First-principles data

We ran GFN1-xTB (tight binding) on ordered InP0.4As0.6 [I-4m2] and found that its bulk modulus is 58 GPa.

When α-MgH2 [P4_2/mnm] (P = 1.5 GPa) is calculated with r2SCAN meta-GGA, the bulk modulus is 59 GPa. In the lab, MgH2 (TiO2 type, P42/mnm) at ambient pressure shows a bulk modulus of 45 GPa.

When K2 Li1 Na1 Te2 [P-4m2] is calculated with DFT (PBEsol), the bulk modulus is 20 GPa.

When Hf1 Mo1 Nb2 [P4/mmm] is calculated with DFT (PBEsol), the bulk modulus is 170 GPa.

We ran HISS on Cd1 Mg2 O5 Zn2 [I-4m2] and found that its bulk modulus is 137 GPa.

We ran DFT (PBEsol) on Br4 I2 In1 Rb2 Sc1 [P-1] and found that its bulk modulus is 15 GPa.

When Nb1 Si6 V2 [C222] is calculated with DFT (PBEsol), the bulk modulus is 186 GPa.

When C1 Ga1 Lu1 O1 [R-3m] is calculated with SevenNet-l3i5+D3(BJ) (machine-learned potential), the bulk modulus is 155 GPa.